Simulation summary

At the r²SCAN level, Ti2N (R-3m, rhombohedral) shows a ρλ along the worst axis of 41.0 ×10⁻¹⁶ Ω m².
At the r²SCAN level, CeSi5 (Immm, orthorhombic) shows a ρλ along the worst axis of 17.8 ×10⁻¹⁶ Ω m² and a spin polarization of the current of -18 %.
According to r²SCAN, TiNi3Al2 (P4/mmm, tetragonal) has a ρλ along the worst axis of 14.9 ×10⁻¹⁶ Ω m².
At the r²SCAN level, MgCoSi3 (Cmmm, orthorhombic) shows a ρλ along the worst axis of 30.2 ×10⁻¹⁶ Ω m².
At the r²SCAN level, Sc4CSe3 (I4/mmm) shows a ρλ along the worst axis of 27.0 ×10⁻¹⁶ Ω m².
At the r²SCAN level, Ti6FeRh (I4/mmm, tetragonal) shows a ρλ along the worst axis of 16.4 ×10⁻¹⁶ Ω m² and a spin polarization of the current of 6 %.
According to r²SCAN, Ca2RuZn2 (Immm) has a ρλ along the worst axis of 33.0 ×10⁻¹⁶ Ω m².
According to r²SCAN, Zr4CoNiAs2 (Pm, monoclinic) has a ρλ along the worst axis of 39.5 ×10⁻¹⁶ Ω m².
At the r²SCAN level, Sc2Rh2In (Immm, orthorhombic) shows a ρλ along the worst axis of 21.7 ×10⁻¹⁶ Ω m².
According to r²SCAN, PdCu4Zn15 (P4/mmm, tetragonal) has a ρλ along the worst axis of 10.9 ×10⁻¹⁶ Ω m².
According to r²SCAN, Cu5Sn2S7 (C2, monoclinic) has a ρλ along the worst axis of 48.3 ×10⁻¹⁶ Ω m².
According to r²SCAN, Ta4Nb3Re (P4/mmm) has a ρλ along the worst axis of 11.9 ×10⁻¹⁶ Ω m².
According to r²SCAN, Sr3Pt8In (R3m, rhombohedral) has a ρλ along the worst axis of 26.7 ×10⁻¹⁶ Ω m².
According to r²SCAN, V2RuPt8 (C2/m, monoclinic) has a ρλ along the worst axis of 19.1 ×10⁻¹⁶ Ω m² and a spin polarization of the current of 8 %.
According to r²SCAN, CaLaPt2In4 (Amm2, orthorhombic) has a ρλ along the worst axis of 21.1 ×10⁻¹⁶ Ω m².
At the r²SCAN level, Ta2GeC (R3m) shows a ρλ along the worst axis of 19.0 ×10⁻¹⁶ Ω m².
According to r²SCAN, Ti4WIr5 (P4/mmm, tetragonal) has a ρλ along the worst axis of 11.8 ×10⁻¹⁶ Ω m².
At the r²SCAN level, Tm5Pt3 (P6_3/mcm, hexagonal) shows a ρλ along the worst axis of 26.5 ×10⁻¹⁶ Ω m².
At the r²SCAN level, MgCoAl5 (P4/mmm, tetragonal) shows a ρλ along the worst axis of 15.2 ×10⁻¹⁶ Ω m².
At the r²SCAN level, Ba3Zn2Sn2 (C2/m, monoclinic) shows a ρλ along the worst axis of 60.7 ×10⁻¹⁶ Ω m².
According to r²SCAN, Hf4Ni3As8 (P-4m2, tetragonal) has a ρλ along the worst axis of 78.8 ×10⁻¹⁶ Ω m².
At the r²SCAN level, HfPdAl2 (P4/mmm, tetragonal) shows a ρλ along the worst axis of 16.2 ×10⁻¹⁶ Ω m².
At the r²SCAN level, Ti4MnRh5 (P4/mmm) shows a ρλ along the worst axis of 36.9 ×10⁻¹⁶ Ω m² and a spin polarization of the current of -8 %.
According to r²SCAN, LaRuGeF (P4/nmm, tetragonal) has a ρλ along the worst axis of 80.0 ×10⁻¹⁶ Ω m².
At the r²SCAN level, Sm2Re3Si5 (P4/mnc) shows a ρλ along the worst axis of 89.3 ×10⁻¹⁶ Ω m².
At the r2SCAN+rVV10 level, In5Te6 (C2/m) shows a ρλ along the worst axis of 30.5 ×10⁻¹⁶ Ω m².
According to r²SCAN, EuPd(IO3)4 (P1, triclinic) has a ρλ along the worst axis of 648 ×10⁻¹⁶ Ω m² and a spin polarization of the current of 100 %.
According to r²SCAN, CeAu4Cd2 (I4/mmm, tetragonal) has a ρλ along the worst axis of 16.5 ×10⁻¹⁶ Ω m².
According to r²SCAN, PdAu14Ga (Amm2, orthorhombic) has a ρλ along the worst axis of 16.3 ×10⁻¹⁶ Ω m².
At the r²SCAN level, Zr6MoRu5 (Cmmm, orthorhombic) shows a ρλ along the worst axis of 15.3 ×10⁻¹⁶ Ω m².
At the r²SCAN level, MgNb2Co2 (P4/mbm) shows a ρλ along the worst axis of 31.3 ×10⁻¹⁶ Ω m².
According to r²SCAN, VCrB3 (Cmcm, orthorhombic) has a ρλ along the worst axis of 27.6 ×10⁻¹⁶ Ω m².